- ordered Ge0.25Si0.75O2 (P321), P321 order with 50% unlike pairs: DFT-r2SCAN volume per atom 16.1 A^3/atom